Computed values

compound; symmetry; method; remark; total energy with respect to the I41/a structure [meV atom⁻¹]
YNbO4; I41/amd; LDA; doubtful: it includes the strain energy of another functional's geometry; 141.2
SrWO4; P2/c, monoclinic; r2SCAN; doubtful: it includes the strain energy of another functional's geometry; 60.05
BaMoO4; P21/m; LDA; -; 54.93
BaWO4; I41/amd, tetragonal; Hartree-Fock; doubtful: it includes the strain energy of another functional's geometry; 17.72